{"compound": "Dy3YO6", "space_group": "Ia-3", "method": "HSE06", "energy of formation [eV/atom]": -3.72}
{"compound": "Li17Mg5Pd7Ge7Te4", "space_group": "R3m", "method": "r2SCAN+rVV10", "ratio of the second-greatest to the greatest of the three principal plasma energies": 1, "share of sunlight that a flat surface absorbs [%]": 50, "transmittance of daylight through a film 10 nm thick [%]": 72, "plasmonic quality −ε1/ε2 at 633 nm": 0.00, "reflectance at 633 nm [%]": 15, "contrast of the reflectance between polarisations at 633 nm [points]": 5}
{"compound": "LaGd4Y3O8Te2F4", "space_group": "P4mm", "system": "gap: HSE06, wavelength: 193, period: 100, width: 30, height: 150", "method": "r2SCAN with the gap of HSE06, with independent particles", "film's refractive index n at 193 nm": 2.18, "film's extinction coefficient k at 193 nm": 1.16}
{"compound": "Y5ZnSe4", "space_group": "I4/m", "method": "r²SCAN", "bulk modulus [GPa]": 73}
{"compound": "Ag3Au2In", "space_group": "R32", "method": "r²SCAN", "resistivity at 300 K of a square wire 8 nm wide in r2SCAN [μΩ cm]": 20.3}
{"compound": "FeCoB", "space_group": "Fmmm", "system": "(101) surface", "method": "r²SCAN", "surface energy [J/m2]": 2.64}
{"compound": "ScIrSb", "space_group": "F-43m", "method": "r²SCAN", "shear modulus [GPa]": 56, "Young's modulus [GPa]": 148}
{"compound": "LiCaTiWO6", "space_group": "R3", "method": "r2SCAN+rVV10", "net moment [μB/atom]": 0.00}
{"compound": "NaCuSb2", "space_group": "Pna21", "system": "temperature: 900, bands: hse06, carriers: electrons, doping: 19", "method": "strained cells' levels (r2SCAN, without spin-orbit coupling)", "electrons' deformation potential [eV]": 1.3}
{"compound": "ScSiSe3", "space_group": "R-3", "system": "temperature: 600, bands: hse06, carriers: electrons, doping: 19", "method": "perturbation theory (r2SCAN)", "electronic permittivity, as AMSET was given it": 7.2}
{"compound": "delafossite CuCoO2", "method": "r2SCAN+U", "calculated band gap [eV]": 1.69}
{"compound": "Mg2SnAs2Se(105) surface", "space_group": "I-4m2", "method": "r²SCAN", "remark": "may be polar", "surface energy [J/m2]": 0.75}